Computed values

DFT-r2SCAN predicts that Co2Ni2CuRu2 [Pm] (remark: doubtful) has a ΔH$_{mix}$ relative to Co$_2$Ni$_2$Cu$_3$ (R3m) and Co$_2$Ni$_2$Ru$_3$ (R3m) of 52.46 meV/atom. DFT-HSE06 gives Co$_4$Ni$_4$Cu$_5$Ru [Pm, monoclinic] (remark: doubtful: it includes the strain energy of another functional's geometry) a ΔH$_{mix}$ relative to Co$_2$Ni$_2$Cu$_3$ (R3m) and Co$_2$Ni$_2$Ru$_3$ (R3m) of 5.962 meV/atom.